Calculated properties

binary-encounter-Bethe (BEB) theory on G0W0 levels//ωB97X-D3(BJ) predicts that gaseous WOF2 (name: difluorooxotungsten) (remark: not checked against measurements) has a total electron-impact ionization cross section at 70 eV of 8.17 Å², a total electron-impact ionization cross section at 100 eV of 8.42 Å², a total electron-impact ionization cross section at 200 eV of 7.34 Å², a total electron-impact ionization cross section at 500 eV of 4.68 Å² and a total electron-impact ionization cross section at 1000 eV of 2.94 Å². binary-encounter-Bethe (BEB) theory on G0W0 levels//ωB97X-D3(BJ) predicts that gaseous Mo(tBu)Cl5 (name: (tert-butyl)pentachloromolybdenum) (remark: not checked against measurements) has a total electron-impact ionization cross section at 70 eV of 34.9 Å², a total electron-impact ionization cross section at 100 eV of 33.5 Å², a total electron-impact ionization cross section at 200 eV of 25.9 Å², a total electron-impact ionization cross section at 500 eV of 14.9 Å² and a total electron-impact ionization cross section at 1000 eV of 8.94 Å².